Computed values

a rutile cell of 8 TiO₂ formula units in which hafnium replaces 1 of the titanium atoms ((001)-oriented film under 0% epitaxial strain, C2/m symmetry, axes of the ideal rutile cell, a ≤ b) was studied in r2SCAN+rVV10 (remark: this method missed its lab check; r2SCAN+rVV10 missed a lab check of how strain shifts anatase's soft mode; undoped rutile TiO2 comes out much too soft), where its polar soft-mode frequency ωSM along a equals 52 cm^-1, its soft phonon frequency for polarization along b equals 52 cm^-1, its soft-mode frequency ωs in the c direction equals 77 cm^-1, its fraction of the a-axis ionic permittivity due to the soft mode equals 0.28, its relative weight of the soft mode in the phonon part of the permittivity (E ∥ b) equals 0.28 and its Δε_soft/ε_ion along c equals 0.55.